Simulation summary

gaseous Al(Me-amd)(C2H5)2, 10 Pa in 100 Pa of N2, Me-amd: N,N'-dimethylacetamidinate | unimolecular rate theory on PBE0-D3(BJ) (remark: the same calculation in ωB97M-V missed its lab check on main-group rates) | log₁₀ of the overall single-step unimolecular decomposition rate (s⁻¹) at 400 °C: -2.2